{"compound": "ordered In₀.₅Al₀.₅Sb (112̄0)", "space_group": "R3m, no. 160", "system": "6.8 Å film", "method": "PBE0@PBE", "calculated bandgap energy [eV]": 1.26}
{"compound": "ordered Ba₀.₅Sr₀.₅ZrO₃", "space_group": "Amm2, no. 38", "method": "BLYP", "calculated bandgap energy [eV]": 3.41}